Computed values

- rhombohedral ordered Cd0.6Mg0.4Se (R3m, #160), shear strain of +1.2% between the [1-100] and [11-20] directions: PET-OMat-S+D3(BJ) (machine-learned potential) energy relative to the unstrained cell 0.221 meV/atom, shear stress 0.205 GPa
- tetragonal ReRb2CsO4 (I-4, #82), (001) biaxial strain, ε = +2.4%: r²SCAN (remark: without LO-TO splitting) highest zone-center phonon frequency 847 cm-1
- Y2CuIn (P4/mmm): PET-OMAD-S (machine-learned potential) lowest optical phonon at the zone centre (negative if imaginary) 96.75 cm⁻¹
- SnHgS2 (P3m1), +1.5% uniaxial strain along [11-20]: r²SCAN energy relative to the unstrained cell 1.340 meV/atom, uniaxial stress, positive in tension 1.076 GPa
- K2HgSiSe4 (I-42m), +1.2% uniaxial strain along [001]: GGA-PBEsol (remark: without LO-TO splitting) highest zone-center phonon frequency 389 cm-1
- rhombohedral ordered Al0.4Ga0.6P0.8Sb0.2 (R3m, #160): SevenNet-l3i5 (machine-learned potential) bulk modulus 69 GPa
- tetragonal Al5RhTi (P4/mmm, #123): PET-OMat-S (machine-learned potential) shear modulus (Hill average) 65.70 GPa, Young's modulus (Hill average) 165.9 GPa, elastic constant C11 212.8 GPa, elastic constant C12 53.44 GPa, elastic constant C13 77.47 GPa, elastic constant C33 206.9 GPa
- tetragonal Sn2Pb3SeTe4 (I4mm, #107): LDA formation energy -0.35 eV/atom